Simulation summary

When the (010) surface of In2GaP2Sb [Cm] (6.3 Å film) is calculated with DFT-PBEsol, the ionization potential is 5.0 eV.
We ran BEEF-vdW on neutral Ir on the Pu site in C15 PuIr2 (24-atom cell, Pu-rich growth conditions) (remark: doubtful: it includes the strain energy of another functional's geometry) and found that its defect formation energy is 4.2 eV.
When a neutral O interstitial in Sr3IrN3 [P63/m] (28-atom cell, from the pure elements) is calculated with DFT-r2SCAN, the defect formation energy is -4.6 eV.
We ran DFT-r2SCAN on a neutral Mg vacancy defect (site 2 of 2) in Mg4Ta3MnN8 [No. 166] (32 atoms per supercell, pure elements as reference) and found that its defect formation energy is 2.0 eV.
When an atomically thin sheet of TiSn3S8 [No. 10] (1-layer) is calculated with DFT-r2SCAN, the mean electron mass is 0.45 electron masses.
We ran DFT-PBEsol on a neutral B vacancy defect (6-fold site) in IrB3 [No. 187] (72 atoms per supercell) and found that its density of states within about 0.4 eV of the Fermi level is 0.409 states/eV per atom.
When an atomically thin sheet of HfZrNbS6 [No. 149] (1-layer) is calculated with rVV10, the work function is 5.5 eV.
We ran DFT-r2SCAN on the (101) surface of Ti3MoCo2 [P4/mmm] (8.6 Å film) and found that its surface energy is 2.7 J/m².
When TaW4Mo5 [No. 123] is calculated with DFT-PBEsol (remark: doubtful), the density of states within about 0.2 eV of the Fermi level is 0.580 states/eV per atom.
When an O substitutional on N (site 8 of 8) in YScN2 [No. 160] (substitution level 1/24) is calculated with DFT-r2SCAN, the lattice constant a is 3.323 Å, the lattice constant c is 65.11 Å, the mean distance from the doped site to its 6 nearest neighbours is 2.398 Å and the change in volume per atom is -0.244 %.
We ran HSE03+SOC on a (10-11)-oriented hexagonal close-packed tin surface (d_slab = 10.2 Å) and found that its density of states within about 0.2 eV of the Fermi level is 0.538 states/eV per atom.
When Ti8NbWN10 [No. 65] is calculated with DFT-PBEsol (remark: doubtful: the cell and its end members may not have kept one structure), the energy of mixing from Ti4NbN5 and Ti4WN5 in the I4/mmm structure is -1.847 meV/atom.